{"formula": "CoAg", "sg": "P3̄m1", "case": "(101̄0) surface, 4.7 Å thin film", "xc": "r2SCAN", "average nearest-neighbour interatomic distance [Å]": 2.513, "z_max − z_min of the slab's atomic positions [Å]": 2.925, "shortest interatomic distance [Å]": 2.323}
{"formula": "In₈PAs₇", "sg": "Pm", "case": "neutral P_{As} (site 2 of 7), 32 atoms/cell", "xc": "r2SCAN", "calculated occupied-unoccupied gap [eV]": 0.194}
{"formula": "Mg14CrGa", "sg": "P-6m2", "xc": "HSE03", "density of states N(E) averaged over approximately EF ± 0.4 eV [states/eV per atom]": 0.329, "spin polarization near the Fermi level [%]": -6.17, "max. atomic spin moment ms [μB]": 4.347}
{"formula": "MnAu₈Cu₂", "sg": "C2/m", "xc": "r2SCAN", "density of states N(E) averaged over approximately EF ± 0.4 eV [states/eV per atom]": 0.282, "spin polarization near the Fermi level [%]": -2.95, "max. atomic spin moment ms [μB]": 4.376}
{"formula": "CaZn₂Si₂", "sg": "I4/mmm", "case": "(100) surface, 8.3 Å thin film", "xc": "HSE06", "WF [eV]": 3.57}
{"formula": "Ba₂Pt₂Al", "sg": "R3̄m", "xc": "PBEsol", "heat of formation [eV per atom]": -0.76}
{"formula": "ScGe₂TaO₈", "sg": "I4̄m2", "case": "neutral V_{Ge} (site 1 of 2), 24 atoms per supercell, pure elements as reference", "xc": "PBEsol", "formation energy [eV]": 11.42}
{"formula": "Ti₃WZn₂", "sg": "P4/mmm", "case": "Au_{Zn}, substitution level 1/8", "xc": "SG4", "remark": "doubtful: it includes the strain energy of another functional's geometry", "substitution energy [eV]": -0.48}
{"formula": "CaNiIn₂", "sg": "Cmcm", "case": "(001) surface, 7.5 Å thin film", "xc": "HSEsol", "calculated energy band gap [eV]": 0.00}
{"formula": "YPd₄Sb₂", "sg": "P4₂/mnm", "case": "(001) surface, 10.8 Å thin film", "xc": "r2SCAN", "average nearest-neighbour interatomic distance [Å]": 2.708, "z_max − z_min of the slab's atomic positions [Å]": 8.915, "shortest interatomic distance [Å]": 2.593}
{"formula": "YCuOSe", "sg": "P4/nmm", "case": "Li substituting for Cu, 1 in 8", "xc": "optB86b-vdW", "remark": "doubtful: it includes the strain energy of another functional's geometry", "substitution energy [eV]": -1.84}
{"formula": "GeBi2Te4", "sg": "R-3m", "case": "P substituting for Bi, 1 in 8", "xc": "rVV10", "calculated largest energy gap near the Fermi level [eV]": 0.373, "calculated occupied-unoccupied gap [eV]": 0.373, "measured": "undoped GeBi2Te4 (R-3m): band gap = 0.2 eV (0 K)"}
{"formula": "MgZn3Si2O8", "sg": "C2", "case": "neutral Zn vacancy (site 2 of 2), 28-atom cell, from the pure elements", "xc": "revTPSS", "remark": "doubtful: it includes the strain energy of another functional's geometry", "formation energy [eV]": 6.39}
{"formula": "HfSSe", "sg": "C2/c", "case": "two-dimensional (2D) nanosheet, 1L nanosheet", "xc": "HSE12s", "VBM depth below vacuum [eV]": 6.57}
{"formula": "BaMgPdZn", "sg": "R3m", "case": "In_{Mg}, substitution level 1/8", "xc": "r2SCAN", "density of states N(E) averaged over approximately EF ± 0.4 eV [states/eV per atom]": 0.534}
{"formula": "Pb8Se3Te5", "sg": "P2/m", "case": "Bi substituting for Te (site 1 of 3), 1 in 10", "xc": "LDA", "calculated occupied-unoccupied gap [eV]": 0.000}
{"formula": "Cs2NbSeCl5", "sg": "I4mm", "case": "(100) surface, 7.3 Å film", "xc": "HSE12", "calculated energy band gap [eV]": 3.34}
{"formula": "Sc2Pd2Sn", "sg": "P4/mbm", "case": "(100) surface, 15.0 Å film", "xc": "PBEsol", "density of states N(E) averaged over approximately EF ± 0.2 eV [states/eV per atom]": 0.528}
{"formula": "Pt2B", "sg": "Pnnm", "case": "(010) surface, 8.4 Å film", "xc": "HSE06", "remark": "doubtful", "density of states N(E) averaged over approximately EF ± 0.2 eV [states/eV per atom]": 0.201}
{"formula": "Ti₃InN", "sg": "C2/m", "case": "(100) surface, 13.3 Å thin film", "xc": "PBEsol", "WF [eV]": 3.95}
{"formula": "CaMgAg5", "sg": "I-4m2", "case": "(100) surface, 10.6 Å film", "xc": "PBEsol", "surface formation energy [J m⁻²]": 1.08}
{"formula": "Co3PtNi2", "sg": "C2/m", "xc": "r2SCAN", "unit-cell parameter a [Å]": 8.480, "lattice parameter b [Å]": 2.609, "c lattice constant [Å]": 6.911, "ρ [g cm⁻³]": 11.67, "average nearest-neighbour interatomic distance [Å]": 2.447, "angle between the a and c axes of the conventional cell [degrees]": 114.4}
{"formula": "Pt2S3Se", "case": "sheet", "xc": "PBEsol", "calculated largest energy gap near the Fermi level [eV]": 1.522, "calculated occupied-unoccupied gap [eV]": 1.522}
{"formula": "HfZr₂Rh₂NiAl₃", "sg": "Amm2", "case": "(010) surface, 18.2 Å thin film", "xc": "MACE-MPA-0 (machine-learned potential)", "surface formation energy [J m⁻²]": 1.83}
{"formula": "β-Ti₃Au", "sg": "Pm3̄n", "case": "Si_{Au}, substitution level 1/8", "xc": "PBEsol", "density of states N(E) averaged over approximately EF ± 0.4 eV [states/eV per atom]": 1.047}
{"formula": "Sn2S3Te", "sg": "C2/m", "case": "sheet, 2 layers", "xc": "r2SCAN+D3(BJ)", "CBM depth below vacuum [eV]": 5.30}
{"formula": "HfNb₂Zr₃GeSi₂", "sg": "Amm2", "xc": "MN15-L", "density of states N(E) averaged over approximately EF ± 0.4 eV [states/eV per atom]": 0.470}
{"formula": "WAlN₂", "sg": "P3m1", "xc": "HSE06", "calculated energy band gap [eV]": 0.00}
{"formula": "Mg₂LaPd₂", "sg": "I4/mmm", "xc": "optB88-vdW", "remark": "doubtful: it includes the strain energy of another functional's geometry", "heat of formation [eV per atom]": -0.67}
{"formula": "Sr2Pt3AgSn4", "sg": "P-4m2", "case": "Pd substituting for Pt (4-fold site), 1 in 12", "xc": "PET-OMat-S (machine-learned potential)", "substitution energy [eV]": 0.07}
{"formula": "IrBi₂", "sg": "C2/m", "xc": "PBEsol", "lowest optical phonon frequency at Γ (imaginary shown as negative) [cm-1]": 56.40}
{"formula": "MgRuAs", "sg": "Pnma", "case": "neutral V_{As}, 24 atoms per supercell, pure elements as reference", "xc": "PBEsol", "formation energy [eV]": 2.94}